Within HISS, Pb5Se4Te (space group #12) (+0.75% uniaxial strain along [001]) is found to have a volume of 30.2 A^3/atom.
Cs2SiClBr5 (space group #107) was studied in DD-r2SCANH, where its calculated direct band gap equals 4.815 eV.
Mg2CdZnSe4 (space group #111) was studied in r2SCAN (remark: without LO-TO splitting), where its maximum zone-center phonon frequency (no LO-TO splitting) equals 295 cm⁻¹.
VTi2Se4Te2 (space group #12) was studied in rVV10 (remark: without LO-TO splitting), where its maximum zone-center phonon frequency (no LO-TO splitting) equals 274 cm⁻¹.
Au2Ag3 (space group C2/m) was studied in EAM (force field), where its Hill shear modulus equals 34.19 GPa, its Young's modulus (Voigt–Reuss–Hill average) equals 94.23 GPa, its Voigt-Reuss-Hill Poisson ratio ν_VRH equals 0.378, its longitudinal wave speed c_L in a polycrystal equals 3.503 km/s, its transverse acoustic velocity v_T in polycrystalline form equals 1.551 km/s and its θ_D from the mean sound velocity equals 203.6 K.
BaCu2Ga (space group #12) was studied in HISS, where its volume equals 23.1 A^3/atom.
Within r2SCAN, Al2BPAs2 (space group #156) is found to have an electron effective mass of 0.17 mₑ.
Mg2C (space group Fm-3m) (+3% biaxial strain in the (001) plane, other dimensions held) was studied in r2SCAN+D4 (remark: without LO-TO splitting), where its maximum zone-center phonon frequency (no LO-TO splitting) equals 389 cm⁻¹.